[LDA+SOC] PdAl2 (Fm-3m), Pt_Pd, 6.25% Pt substitution (remark: doubtful): D(E) averaged from about 0.4 eV below to about 0.4 eV above EF = 0.343 states/eV per atom
[PET-OMat-S (machine-learned potential)] PdCu (R-3m), neutral C interstitial, 32-atom cell, Pd-rich: formation energy = 1.65 eV